- the gas-phase reaction NbCl5(NH3) → NbCl5 + NH3: a collision-limit estimate on PBE0-D3(BJ) (remark: not checked against measurements) log10 of the upper-bound first-order rate constant (s⁻¹) in the high-pressure limit at 200 °C 4.5, log10 of the upper-bound first-order rate constant (s⁻¹) in the high-pressure limit at 300 °C 6.5, log10 of the upper-bound first-order rate constant (s⁻¹) in the high-pressure limit at 400 °C 7.8
- low-density amorphous InGaZnO4 (5.53 g/cm³), In atom (with a share of the trapped electrons; neighbours O at 2.13, 2.25, 2.29 and 2.64 Å; nearest metal In at 2.85 Å; 1.93 Å from the defect) at an O vacancy holding one H (charge -1; as H on metal; the missing O was bonded to 2 In and 1 Ga; nearest metals In at 1.9 Å, Ga at 1.9 Å, In at 2.1 Å, Zn at 3.9 Å and Zn at 3.9 Å): r2SCAN meta-GGA (remark: not checked against measurements; a learned potential made the glass; metals trap two of the electrons, and in HSE06 such forms are almost never as stable as charge +1; without the cell's charged background, about 0.2 eV higher per unit of positive charge; with the core hole its sign may differ) initial-state In 1s core-level binding energy shift relative to the In average in the defect-free film 0.43 eV, initial-state In 1s core-level binding energy shift relative to the same atom in the defect-free structure 0.09 eV
- C atom occupying the B lattice site of a freestanding h-BN single layer: HSE06 hybrid DFT (remark: such sites, shapes and spins missed their lab check) net magnetic moment from spin at q = -1 0.0 μ_B, d_min(C–N) in charge state -1 1.47 Å, Bader charge on C (q = -1) 0.75 e
- diamond cubic elemental silicon [#227], substitutional bismuth dopant complexed with a nitrogen interstitial (Bi_Si–N_i), charge +2, Cs symmetry, local vibrational mode: the highest of 3: r2SCAN meta-GGA harmonic frequency 882 cm⁻¹, harmonic vibrational frequency (64-site supercell, single k-point) 886 cm⁻¹, harmonic LVM frequency (defect nitrogen as ¹⁵N instead of ¹⁴N) 860 cm⁻¹, ω_harm (²⁸Si → ³⁰Si at one Si 1.71 Å from defect N) 878 cm⁻¹
- freestanding (-111)-oriented monoclinic ZrO2 (P21/c) thin film with a thickness of 2 cation layers, bare: r2SCAN+rVV10 (remark: this method missed its lab check) surface relaxation of the metal-layer spacing d_1,2 compared with the bulk crystal (first layer outermost, mean of both surfaces) 0.8 %
- hafnium zirconate (HfZrO4) [#7], gallium replacing hafnium (Ga_Hf), net spin 0 μB at charge -1 and 1 μB at charge -2: HISS (remark: one charge is never the lowest (negative U); such values missed their lab check) vertical optical transition energy for electron ionization at q = -2 1.90 eV
- gas-phase dissociation Mo(dmae)⁻ (rearranged) → Mo + dmae⁻, dmae: 2-dimethylaminoethoxo: ωB97M-V//ωB97X-D3(BJ) (remark: not checked against measurements; a ground state's spin is unsure) 0 K dissociation energy 2.06 eV
- SrCu2Sb2 [#129], r2SCAN structure: LAK resistivity–mean free path product for transport along a, constant-λ approximation 14.8 ×10⁻¹⁶ Ω m², resistivity–mean free path product for transport along c, constant-λ approximation 49.1 ×10⁻¹⁶ Ω m², resistivity × mean free path (constant MFP, based on direction-averaged conductivity) 19.3 ×10⁻¹⁶ Ω m²
- the reaction NHN* → N2* + H* on Mo/N-terminated β-Mo2N(001): rev-vdW-DF2 N-H separation at the saddle point for the dissociating bond 1.50 Å, imaginary frequency of the transition state (magnitude, rigid slab) 1148 cm⁻¹, net Bader charge of the adsorbate at the transition state -1.25 e, E_ZPE(TS) − E_ZPE(IS) -0.17 eV
- dissociation of adsorbed cyclo[CH(SiCl3)CHCHCHCH] into adsorbed Cp and SiCl3 on the Si-terminated (10-11) surface of hexagonal MoSi2: RPBE//rev-vdW-DF2 (remark: not checked against measurements) energy change of the surface reaction, each species adsorbed on its own 0.46 eV
- freestanding HfO2 membrane with (010) faces and 6 cation layers, derived from the centrosymmetric Pbcn polymorph, indexed on a 4.9 × 5.7 × 5.2 Å cell, bare: r2SCAN+rVV10 (remark: not checked against measurements; the k-mesh can miss a band edge) electron affinity from the bulk CBM, averaged over both surfaces 2.45 eV
- a-Si3N4 surface bearing 4.3 NH2 groups and 4.3 NH groups per nm², reaction [C2H3O2]* + Ti(NMe2)4 → NMe2* + [C2H3O2]Ti(NMe2)3 (Ti(NMe2)4 = tetrakis(dimethylamido)titanium) at a full inhibitor layer of acetic acid (bound by AcOH + NH2* → C2H3O2* + NH3; 4.3 per nm²), 1.16 nm² cell, gas at 10 Pa: transition-state theory on r2SCAN+rVV10 (remark: not checked against measurements; its edge-sharing tetrahedra may be unusually reactive; one patch of a glass that a learned potential made; the slab has a lower form; with estimated vibrations) log10 A (s⁻¹), reaction from the adsorbed state, 250 °C 10.2, log10 of the rate constant from the adsorbed state in s⁻¹ at 250 °C -17.6
- 2H-MoS2 (P63/mmc) with Nb on 2% of the Mo sites (3.7×10²⁰ cm⁻³), bulk layered crystal, periodic array of neutral dopants, at the undoped r2SCAN+rVV10 lattice, no spin-orbit coupling: r2SCAN on r2SCAN+rVV10 geometries (remark: not checked against measurements) carrier group velocity at the Fermi surface divided by that of the pristine host band, corrected for the array's zone folding 0.98, spectral weight of the unfolded band at the Fermi surface 89 %, projection of the band onto Nb atoms at the Fermi surface 3.3 %, projected weight of the undoped band on the atom to be replaced, at the Fermi surface 1.4 %
- silicon dangling bond with three silicon neighbors after hydrogen addition, close to the interface of Si2N2O with Si(001), 1.0 Å into the Si from interface 2: HSE06 hybrid DFT (remark: one site in one model; shallow levels aren't counted; a lower structure may be missing) single stable charge state over the full range of E_F in the Si gap 0.00 e
- YAG (yttrium aluminium garnet) [#230], chlorine replacing oxygen (Cl_O): HSE06 hybrid DFT (remark: a lower state may be missing; a charge may not be stable; the carriers may be the host's own; the host's gap may be too narrow; this method missed its lab check) ε(0/−) − E_v 6.07 eV, E_c − ε(0/−) 0.22 eV
- attack of OH⁻ on Si(OH)3-CH2CH2SiH3 (a cluster representing SiC or SiCO) with Si–C cleavage in water, 3 further explicit waters, etchant at 1 mol/L, associative path: ωB97M-V/SMD//B3LYP-D4 (remark: this method missed its lab check; the change with temperature is unreliable) Gibbs free energy of activation ΔG‡ at 80 °C for the greatest climb from the reactants or any previously reached minimum 146.1 kJ/mol, common logarithm of the transition-state theory (TST) rate per bond per second in 1 molar etchant at 80 °C -8.7
- oxygen vacancy near the a-Al2O3/a-InGaZn4O7 interface, 2.6 Å into the amorphous InGaZn4O7 from interface 2, at a site bonded to 3 In: HISS (remark: one site in one model; shallow levels aren't counted; a lower structure may be missing) stable charge state q at E_F = E_V (amorphous InGaZn4O7) 2 e, q at E_F = E_CBM of amorphous InGaZn4O7 0.00 e
- otherwise H-covered diamond(001)-2×1, reaction H(g) + CH3* → CH2* + H2(g) (abstraction by a radical) at a surface C atom, a neighbouring C bears H, 1.01 nm² cell: rev-vdW-DF2//r2SCAN+rVV10 (remark: r2SCAN+rVV10 missed its lab check on barriers) activation energy with respect to the adsorbed reactant 0.16 eV, saddle-point energy relative to the separated reactants 0.05 eV, activation energy of the reverse reaction starting from the adsorbed products 0.46 eV, E_a,overall incl. desorption (largest energy increase from any state to a later one) 0.16 eV
- aqueous reaction Si(OH)3-NH2 + OH⁻ (Si–N scission, SiN_x cluster model), 4 further explicit waters, etchant at 1 mol/L, associative path: LC-ωPBE-D3(BJ)/SMD//B3LYP-D4 (remark: this method missed its lab check; the change with temperature is unreliable; ωB97M-V's Si-N barriers are far below those from measured etch rates) common logarithm of the transition-state theory (TST) rate per bond per second in 1 molar etchant at 80 °C 4.3
- ZnEt2 adsorbed on hydroxylated bixbyite In2O3(111), with 3.4 bridging OH per nm², coverage 0.56 per nm², reacted: split into ZnC2H5 (on O) and C2H5 (on O), 1 Zn-C bond opened: r2SCAN+rVV10 (remark: not checked against measurements; electrons probably enter the slab's conduction band, so it's sensitive to the cell and method; other products may be lower) reactive adsorption energy relative to the gas-phase molecule (negative = exothermic) -1.71 eV
- non-crystalline In–Ga–Zn oxide with [In]:[Ga]:[Zn] = 5:1:3, 24 Zn atoms, defect-free, quenched sample 1: r2SCAN meta-GGA (remark: not checked against measurements; a learned potential made the glass) atom-to-atom spread (1σ) of the initial-state Zn 1s shift 0.31 eV, most negative deviation of the initial-state zinc 1s binding energy from its mean -0.42 eV, largest positive deviation of the initial-state Zn 1s core-electron binding energy (CEBE) from its mean over the atoms 0.96 eV
- W2C [P-31m], Ag migration by the interstitial mechanism: r2SCAN meta-GGA Bader charge on Ag at the saddle point -0.37 e, magnetic moment of Ag at the transition state 0.0 μ_B, relaxation volume at the saddle point 17.9 Å3, shortest Ag-C interatomic distance at the saddle point 2.41 Å, shortest Ag-W interatomic distance at the saddle point 2.42 Å
- elementary step TiI3* → TiI2* + I* at the N/Ti-terminated (100) surface of TiN: rev-vdW-DF2 (remark: this method puts whole depositions too far uphill) energy change of the surface reaction, each species adsorbed on its own 0.44 eV
- silicon(IV) oxide (SiO2) [#152], α-quartz structure, in tension along [0001], other stresses relaxed: RPBE σ_true (tension, ε = 1%) 0.90 GPa, σ_true (tension, ε = 2.5%) 2.20 GPa, σ_true (tension, ε = 5%) 4.88 GPa, σ_true (tension, ε = 6.2%) 6.41 GPa, σ_true (tension, ε = 7.5%) 8.01 GPa, σ_true (tension, ε = 10%) 11.4 GPa
- 3C-SiC (F-43m) with In on 3.12% of the C sites (1.5×10²¹ cm⁻³), periodic array of neutral dopants, at the undoped r2SCAN lattice, no spin-orbit coupling: LAK on r2SCAN geometries (remark: not checked against measurements) calculated mean energy of the lowest majority-spin impurity band in the gap (above the valence band edge) 1.38 eV, calculated bottom of the lowest majority-spin impurity band in the gap (above the valence band edge) 1.24 eV, calculated top of the lowest majority-spin impurity band in the gap (above the valence band edge) 1.91 eV, filling fraction of the lowest in-gap impurity band in the majority spin channel 100 %, share on In of the lowest majority-spin impurity band in the gap 32 %, share on In's neighbors of the lowest majority-spin impurity band in the gap 27 %
- amorphous In-Ga-Zn oxide (In:Ga:Zn = 10:1:1), O atom (bonded to 2 In and 1 Ga at 1.79 to 2.17 Å), defect-free, quenched sample 2: r2SCAN meta-GGA (remark: such values missed their lab check; a learned potential made the glass) ¹⁷O QCC (C_Q) 5.47 MHz, EFG asymmetry parameter η 0.28
- the first transition state in the aqueous cleavage of the Ge-Ge bond of Ge(GeH3)(OH)2-GeH3 (a cluster model of germanium) by H2F3⁻, 3 further explicit waters, etchant at 1 mol/L, associative path; at this point: Ge-F forms: B3LYP-D4/C-PCM internuclear distance of the scissile Ge–Ge bond to the leaving group 2.438 Å, imaginary-mode frequency ν_i (magnitude) 70 cm⁻¹, Ge-F distance (forming bond) 2.648 Å, attack angle relative to the bond to the leaving group 83 degrees
- RuAl [Pm-3m], 0.2 at.% excess Ru: PBEsol + transition-state theory with r2SCAN vibrations (remark: the same calculation in r2SCAN missed its lab check on diffusion in compounds; uses lower magnetic states in which it wasn't relaxed; a lower path may exist) diffusion activation energy Q at 300 °C for net transport of entire formula units (not tracer diffusion) 4.03 eV, log10 D of whole formula units (D in cm²/s, net transport, not tracer) at 100 °C -59.3, log10 D of whole formula units (D in cm²/s, net transport, not tracer) at 300 °C -40.1, log10 D of whole formula units (D in cm²/s, net transport, not tracer) at 400 °C -34.8
- aluminium (Al) [#225], pair of substitutional cobalt (replacing aluminum) and interstitial oxygen atoms, 108-site supercell, 4.41 Å apart, sharing 1 host neighbour, O beside 4 Al: r2SCAN meta-GGA change in relaxation volume upon pair formation 0.9 Å3, largest displacement among the host lattice atoms 0.20 Å, net Bader charge of cobalt -1.27 e, minimum Co-Al distance 2.67 Å, displacement of Co from the ideal lattice site 0.09 Å, net Bader charge of oxygen -1.85 e
- the reaction CCHCHCHC* + O* → CCHCCHC* + OH* on Co(0001): rev-vdW-DF2 (remark: this method missed its lab check) activation energy E_a (reference: reactants adsorbed separately) 1.78 eV
- the reaction CCCC* → CCC* + C* on Mo(110): rev-vdW-DF2 (remark: not checked against measurements) energy change of the surface reaction, each species adsorbed on its own -0.03 eV
- AlMe2Cl adsorbed on AlN(10-10), with one F on each top Al and one H on each top N, coverage 1.08 per nm², intact: rev-vdW-DF2//r2SCAN+rVV10 (remark: not checked against measurements) ΔE_ads relative to ½ [Al(CH3)2Cl]2(g) -0.33 eV